Computed values

Q: What does HSE06 give for lithium nitride (LiN3) (space group I4/mcm)?
A: The electron effective mass m* is 0.95 m_e.

Task: estimate the GLLB-SC result for HgZn2SeTe2 (space group Imm2).
Answer: electron effective mass m* 0.06 m_e

Task: estimate the PBEsol result for scandium indium aluminum nitride (ScIn2AlN4) (space group Amm2).
Answer: electron effective mass m* 0.19 m_e

Q: What does MS0 give for BaSr2Al3Sn3H3 (space group R3)?
A: The electron effective mass m* is 0.29 m_e.

Task: estimate the TASK result for cesium rubidium thallium chloride (Cs2RbTlCl4) (space group I4/mmm).
Answer: electron effective mass m* 0.79 m_e

Task: estimate the GLLB-SC result for BeCdGe2P4 (space group I-4).
Answer: electron effective mass m* 0.28 m_e

Q: What does LDA give for SnHf2SiO8 (space group Cmmm)?
A: The electron effective mass m* is 0.41 m_e.

Q: What does N12 give for Rb2TaSCl5 (space group I4mm) (remark: doubtful)?
A: The electron effective mass m* is 1.94 m_e.

Task: estimate the r²SCAN result for niobium ruthenium phosphide (NbRuP) (space group F-43m).
Answer: electron effective mass m* 0.29 m_e

Q: What does PBEsol give for lithium barium phosphide (Li4BaP2) (space group R-3m)?
A: The electron effective mass m* is 0.42 m_e.

Task: estimate the PBEsol result for indium gallium nitride (InGa4N5) (space group R3m).
Answer: electron effective mass m* 0.11 m_e

Q: What does LDA give for ScZn2SbS5O (space group P1)?
A: The electron effective mass m* is 0.99 m_e.

Task: estimate the r²SCAN result for InAl3P3Sb (space group Pmm2).
Answer: electron effective mass m* 0.30 m_e

Task: estimate the TASK result for Mg3BN3 (space group P4/mmm).
Answer: electron effective mass m* 0.36 m_e

Task: estimate the optPBE-vdW result for H2AsPZrO6 (space group P3).
Answer: electron effective mass m* 2.12 m_e

Task: estimate the r²SCAN result for Rb2NaNbO4 (space group I-42m).
Answer: electron effective mass m* 0.62 m_e

Task: estimate the r²SCAN result for lithium cadmium lead oxide (Li2CdPbO4) (space group I-42m) (remark: doubtful: it relaxed to a cell whose proportions differ from the given one's by over 8%).
Answer: electron effective mass m* 0.24 m_e

Q: What does r2SCAN+D4 give for RbK4CuO2Te (space group P4/mmm) (remark: doubtful)?
A: The electron effective mass m* is 0.76 m_e.

Task: estimate the r²SCAN result for RbCsAg3AuAs2 (space group Cm).
Answer: electron effective mass m* 0.41 m_e

Task: estimate the optB88-vdW+U result for Co3IrSb4TeSe3 (space group R3).
Answer: electron effective mass m* 1.54 m_e

Q: What does WC give for ZnSiN2 (space group I-42d)?
A: The electron effective mass m* is 0.37 m_e.

Task: estimate the PBEsol result for Cs3Rb3Cl2Br4 (space group C2).
Answer: electron effective mass m* 0.38 m_e

Q: What does LAK give for NaScGeBr3Cl3 (space group P1) (remark: doubtful)?
A: The electron effective mass m* is 6.01 m_e.

Q: What does TASK give for Al5P3As2 (space group I-4m2)?
A: The electron effective mass m* is 0.38 m_e.